Simulation summary

We ran rev-vdW-DF2 on MoF adsorbed on Mo/Si-terminated tetragonal MoSi2(110) and found that its smallest bond length between Mo of the adsorbate and Si of the surface is 2.36 Å, its shortest bond between an Mo atom of the adsorbate and an Mo atom of the surface is 2.43 Å and its Mo–F bond length in the adsorbate is 1.90 Å.